DFT results

ZnWN2 (space group P63mc) by r²SCAN → calculated band gap E$_{g}$ 0.16 eV
Sc$_{2}$Fe$_{3}$Ir (space group R-3m, no. 166) by r²SCAN → calculated band gap E$_{g}$ 0.00 eV
Na$_{2}$(BH$_{4}$)Cl (space group P-3m1, no. 164) by HSE → calculated band gap E$_{g}$ 6.69 eV
Y$_{2}$Sc$_{4}$WN$_{8}$ (space group C2/m, no. 12) by r²SCAN → calculated band gap E$_{g}$ 0.72 eV
Ir$_{2}$Ga (space group Pm, no. 6) by r²SCAN → calculated band gap E$_{g}$ 0.00 eV
Be13C5N2 (space group C2) by GW (G₀W₀@r²SCAN) → calculated band gap E$_{g}$ 2.69 eV
HgZn$_{6}$BeTe$_{8}$ (space group P-42m, no. 111) by r²SCAN → calculated band gap E$_{g}$ 1.55 eV
MgZr$_{2}$O$_{5}$ (space group Cmcm, no. 63) by HSE → calculated band gap E$_{g}$ 6.10 eV
Pr$_{2}$Br$_{5}$ (space group P2$_{1}$/m, no. 11) by HSE (remark: 4f levels left out) → calculated band gap E$_{g}$ 0.92 eV
HgGeTeO$_{6}$ (space group P312, no. 149) by r²SCAN+rVV10 → calculated band gap E$_{g}$ 1.30 eV
Zr5Si3C (space group P63/mcm) by r²SCAN → calculated band gap E$_{g}$ 0.00 eV
K$_{3}$Au$_{3}$Br$_{8}$ (space group C2/c, no. 15) by HSE → calculated band gap E$_{g}$ 0.83 eV
Sr3SnTe4 (space group Cmmm) by HSE → calculated band gap E$_{g}$ 2.36 eV
MgZn$_{2}$Te$_{2}$Se (space group P3m1, no. 156) by HSE → calculated band gap E$_{g}$ 2.31 eV
Nb$_{2}$MoSiTe$_{6}$ (space group Pnma, no. 62) by HSE → calculated band gap E$_{g}$ 0.80 eV
Sn(PO4)F (space group C2/c) by HSE → calculated band gap E$_{g}$ 5.05 eV